| compound | symmetry | system | theory | remark | conduction band minimum below the vacuum level [eV] | measured |
|---|---|---|---|---|---|---|
| SeTeZn$_{2}$ | Pmn2$_{1}$ | (100) facet, 6.2 Å slab | DFT-PBE | - | 3.28 | - |
| H-lanthanum orthoborate | P2$_{1}$/m | (010) facet, 5.1 Å slab | DFT-PBE | - | 2.93 | - |
| Hg$_{2}$STe | R3m | (11$\bar{2}$0) facet, 6.6 Å slab | AM05 | - | 3.87 | - |
| Hf$_{3}$S$_{8}$Ti | P2/m | 2D slab, 2 layers thick | DFT (LDA) | - | 5.75 | - |
| GeN$_{2}$OSi | Cc | (010) facet, 5.7 Å slab | DFT-PBE | - | 4.38 | - |
| B1 common salt | - | (001) facet, 5.6 Å slab | DFT-PBE | - | 1.81 | NaCl (Fm-3m): electron affinity = 0.5 eV |
| SnGeS2Se2 | Cm | sheet, 1 layer | HSE06@PBE | - | 5.37 | - |
| MoSTe | - | phosphorus atom occupying a sulfur lattice site (P$_\text{S}$) in a sheet, doped with 14.3% phosphorus | DFT-HSE06 | doubtful | 4.09 | - |
| HfZrO4 | Pmmn | (100) surface, 7.1 Å film | rev-vdW-DF2 | - | 2.66 | - |
| zinc-blende boron monophosphide | F$\bar{4}$3m | (110) facet, 8.0 Å slab | revPBE | - | 4.90 | - |
| arsenic (As) | Cmce | 2D slab, 3 layers thick | r2SCAN+D3(BJ) | - | 4.12 | - |
| LiF | Fm-3m | (001) surface, 9.8 Å film | DFT (LDA) | - | 0.86 | LiF (Fm-3m): electron affinity = 1 eV (nanostructure, 15 nm nanocrystalline film on Si(001), not epitaxial, (e) |